DFT results

With r2SCAN on r2SCAN+rVV10 geometries, we obtain for a surface Ti atom (bonded to 5 N, and to P of the adsorbate; 0.1 Å below the adsorbate-free surface's top heavy atom) beside reacted PCl3 (split into Cl2P (on Ti) and Cl (on Ti)) on TiN(100) (clean surface) (adsorbed at an areal density of 0.86/nm²) (remark: other products may be lower) a Bader charge of Ti (ground state) of 1.82 e and a Bader charge of Ti (with the core hole, counting its charge) of 1.45 e.
Calculations on a surface Ti atom (bonded to 5 O, and to I of the adsorbate; 1.6 Å below the adsorbate-free surface's top heavy atom; one of 3 alike) beside intact adsorbed HfI4 on hydroxylated anatase TiO2(001), with 4.7 terminal OH per nm² (coverage 0.78 per nm²) with r2SCAN on r2SCAN+rVV10 geometries (remark: the real surface's full reconstruction is left out; less sure, as electrons probably drifted into a level that the hole pulls down) yield a Bader charge of Ti (with the core hole, counting its charge) of 2.05 e.